Relaxed structures from a DFT study of Sc on Ga's site next to Zn on Ga's site in GaN (P63mc)

They can include metastable forms, forms that only their symmetry keeps from distorting, and reference structures, such as a clean host or a free molecule. Many lattices were held, and may come from another functional. Learned potentials proposed many of the starting structures, and made any amorphous part.

A supercell with the defect (76 Ga, 78 N, 1 Sc and 1 Zn atoms, net moment 1 μB), relaxed in HSE06:
156
Lattice="11.1438 -2.7574 5.1846 -1.592 -8.2721 10.3692 6.3679 -5.5148 -10.3692" pbc="T T T"
N 7.963 -6.514 -8.421
Ga 6.366 -7.36 -7.787
N 6.356 -7.359 -5.828
N 9.549 -7.363 -5.827
N 12.708 -7.357 -5.827
N 4.753 -4.602 -5.805
Ga 6.369 -9.197 -5.192
Ga 7.954 -6.484 -5.192
Ga 4.769 -6.44 -5.18
Ga 11.131 -6.434 -5.188
N 6.379 -9.186 -3.241
N 9.555 -9.192 -3.233
N 12.733 -9.193 -3.232
N 15.912 -9.195 -3.23
N 4.776 -6.437 -3.228
N 7.96 -6.433 -3.236
N 11.136 -6.433 -3.234
N 3.182 -3.679 -3.229
N 6.363 -3.675 -3.233
Ga 4.781 -10.082 -2.604
Ga 7.963 -10.11 -2.594
Ga 11.145 -10.113 -2.593
Ga 14.324 -10.114 -2.594
Ga 6.365 -7.353 -2.593
Ga 9.553 -7.356 -2.594
Ga 12.725 -7.355 -2.594
Ga 15.898 -7.357 -2.574
Ga 4.771 -4.6 -2.594
Ga 7.958 -4.593 -2.601
N 6.475 -12.927 -0.66
N 4.78 -9.999 -0.667
N 7.964 -10.107 -0.641
N 11.146 -10.11 -0.639
N 14.324 -10.111 -0.64
N 12.728 -7.353 -0.64
N 3.173 -7.327 -0.639
N 6.383 -7.33 -0.643
N 9.553 -7.35 -0.643
N 4.785 -4.6 -0.643
N 7.965 -4.59 -0.649
N 11.145 -4.596 -0.645
N 3.207 -1.864 -0.643
Sc 4.78 -11.95 -0.011
Ga 8.01 -11.952 0.007
Ga 11.163 -11.948 0.004
Ga 14.33 -11.948 -0.004
Ga 3.177 -9.157 0.001
Ga 6.384 -9.161 -0.001
Ga 9.556 -9.189 0.001
Ga 12.734 -9.19 0
Ga 4.78 -6.433 -0.003
Ga 7.969 -6.423 -0.001
Ga 11.142 -6.432 -0.001
Ga 14.311 -6.432 0.004
Ga 3.193 -3.69 0.001
Ga 6.372 -3.677 -0.003
Ga 1.62 -0.957 0.006
N 8.032 -11.913 1.949
N 14.328 -11.942 1.946
N 9.552 -3.686 1.943
N 9.554 -14.708 1.951
N 11.167 -11.947 1.956
N 3.176 -9.176 1.956
N 6.371 -9.188 1.955
N 9.563 -9.175 1.952
N 12.736 -9.186 1.953
N 1.586 -6.431 1.955
N 4.781 -6.439 1.951
N 7.962 -6.433 1.951
N 11.145 -6.428 1.952
N 3.195 -3.696 1.952
N 6.372 -3.679 1.951
N 4.723 -11.92 2.053
Zn 6.388 -12.879 2.482
Ga 9.566 -12.865 2.585
Ga 12.746 -12.868 2.592
Ga 4.77 -10.092 2.611
Ga 7.97 -10.108 2.583
Ga 11.145 -10.109 2.589
Ga 14.323 -10.107 2.593
Ga 6.372 -7.354 2.592
Ga 12.732 -7.351 2.594
Ga 3.18 -7.344 2.59
Ga 9.556 -7.347 2.591
Ga 1.591 -4.593 2.587
Ga 4.782 -4.603 2.59
Ga 7.96 -4.599 2.592
Ga 11.145 -4.593 2.591
Ga 3.186 -1.851 2.582
Ga 6.364 -1.84 2.588
N 14.232 -15.68 4.516
N 9.561 -12.868 4.546
N 12.742 -12.869 4.549
N 1.592 -10.111 4.544
N 7.963 -10.099 4.544
N 11.143 -10.109 4.546
N 6.366 -7.359 4.546
N 9.552 -7.351 4.545
N 3.183 -7.347 4.544
N 12.732 -7.346 4.547
N 1.593 -4.594 4.541
N 4.776 -4.602 4.543
N 7.944 -4.617 4.544
N 11.141 -4.594 4.544
N 4.769 -10.09 4.565
N 6.363 -12.865 4.698
Ga 12.7 -14.714 5.184
Ga 4.726 -11.922 5.177
Ga 8.003 -11.92 5.18
Ga 11.153 -11.946 5.183
Ga 3.174 -9.178 5.188
Ga 6.37 -9.189 5.19
Ga 9.556 -9.184 5.183
Ga 12.728 -9.179 5.186
Ga 1.594 -6.429 5.18
Ga 4.778 -6.436 5.183
Ga 7.956 -6.445 5.186
Ga 11.141 -6.431 5.187
Ga 3.188 -3.686 5.181
Ga 6.364 -3.68 5.182
Ga 9.528 -3.701 5.183
N 12.715 -14.707 7.139
N 7.961 -11.946 7.136
N 11.142 -11.946 7.138
N 3.182 -9.189 7.14
N 6.37 -9.192 7.143
N 9.55 -9.195 7.138
N 1.604 -6.43 7.13
N 4.781 -6.434 7.135
N 7.96 -6.438 7.14
N 11.133 -6.448 7.14
Ga 9.556 -12.871 7.773
Ga 12.736 -12.868 7.773
Ga 1.595 -10.115 7.777
Ga 4.775 -10.105 7.775
Ga 7.962 -10.105 7.782
Ga 11.142 -10.109 7.779
Ga 0.031 -7.369 7.771
Ga 3.192 -7.351 7.777
Ga 6.369 -7.352 7.777
Ga 9.549 -7.36 7.78
N 4.783 -10.114 9.726
N 7.966 -10.11 9.736
N 11.143 -10.109 9.736
N 3.222 -7.358 9.726
N 6.378 -7.355 9.727
N 9.553 -7.36 9.737
Ga 7.963 -11.95 10.363
Ga 11.144 -11.951 10.364
Ga 3.191 -9.194 10.366
Ga 6.369 -9.19 10.364
Ga 9.555 -9.193 10.388
N 11.148 -11.958 12.314
N 6.362 -9.189 12.314
N 9.556 -9.193 12.358
Ga 7.937 -10.126 12.949
